{"formula": "zinc-blende silicon carbide", "case": "Na in an interstitial position (Naᵢ), N_defect = 1e20 cm^-3, charge state +1, free-carrier scattering omitted", "xc": "HSE06 (partly with r2SCAN force constants) + T-matrix and Boltzmann transport", "remark": "the same calculation in r2SCAN missed its lab check on dopants that give free carriers; the defect's scattering is probably a little low; may not be converged in the phonon mesh", "κL (300 K, massless defect, IFC perturbation only) [W m-1 K-1]": 326}